Simulation summary

At the PBE level, a MoPt2-type VPt2(0 0 1) slab [Immm, No. 71] (d_slab = 12.6 Å) shows a mean distance to the nearest neighbour of 2.700 Å, a distance between the film's outermost nuclei of 11.07 Å and a shortest distance between two atoms of 2.687 Å.
According to r2SCAN, a tetragonal LaScGe(1 0 0) slab [I4/mmm, No. 139] (d_slab = 8.6 Å) has a mean distance to the nearest neighbour of 2.931 Å, a distance between the film's outermost nuclei of 7.317 Å and a shortest distance between two atoms of 2.772 Å.